Computed values

Formula, Method, Result
ZrSi contact on SiGe(001), r2SCAN with HSE06 band edges, electron barrier 0.498 eV; hole barrier 0.537 eV
"tetragonal InGaSb2(100) [zincblende (110)] covered by tetragonal Ba2ZrO4(110), lattice match 2", r2SCAN+rVV10 with HSE06 band edges, valence offset (film less substrate) -2.79 eV; conduction offset (film less substrate) 1.71 eV